crystal & symmetry & system & functional & mean density of states in a window of roughly ±0.4 eV centred on E$_{F}$ [states/eV per atom] \\
\hline
Pt3Cu8 & C2/m & neutral Cu-on-Pt antisite (next to 11 Cu and 1 Pt), 33-atom cell & GGA-PBEsol & 0.354 \\